First-principles data

Calculations on cubic TaNbCoAl (F-43m) with DFT (PBEsol) yield a unit cell dimension a of 6.209 Å.
With DFT (PBEsol), we obtain for Co at the Ru position (next to 1 Ge, 6 Ru and 6 Si) in rhombohedral ordered RuGe0.25Si0.75 (R3) (substituted fraction x = 1/16) a unit cell dimension a of 6.634 Å, a c lattice constant of 8.230 Å, an avg. dopant–NN distance (13 neighbors) of 2.662 Å and an atomic volume change ΔΩ/Ω_0 of -0.839 %.
With rVV10, we obtain for trigonal ordered W0.25Mo0.75SeTe (P3m1) a unit cell dimension a of 3.472 Å and a c lattice constant of 27.41 Å.
With DFT (PBEsol), we obtain for rhombohedral K2Mg3Ga3 (R3m) a unit cell dimension a of 5.064 Å and a c lattice constant of 24.77 Å.
With DFT (r2SCAN), we obtain for P substituting for N in rock-salt TiN (Fm-3m) (1 in 16) a unit cell dimension a of 4.294 Å, an avg. dopant–NN distance (6 neighbors) of 2.295 Å and an atomic volume change ΔΩ/Ω_0 of 3.908 %.
Calculations on trigonal GeSi5 (P3m1) with DFT (PBEsol) yield a unit cell dimension a of 3.868 Å and a c lattice constant of 9.468 Å.
Calculations on cubic Ag (Fm-3m) with DFT (PBEsol) yield a unit cell dimension a of 4.051 Å, a ρ of 10.78 g/cm^3, an average nearest-neighbor distance of 2.865 Å and a mean interatomic distance between silver and its 12 nearest neighbouring atoms of 2.865 Å. Experimentally, it has a = 4.09 Å (fcc, in calcined multiphase oxide composite powder, XRD Rietveld refinement) and a density of 10.5 g/cm³ (bulk).
With DFT (PBEsol), we obtain for trigonal Ge6SiC (P3m1) a unit cell dimension a of 3.803 Å, a c lattice constant of 12.55 Å, a ρ of 5.026 g/cm^3, an average nearest-neighbor distance of 2.262 Å and a minimum atomic pair distance r_min of 1.981 Å.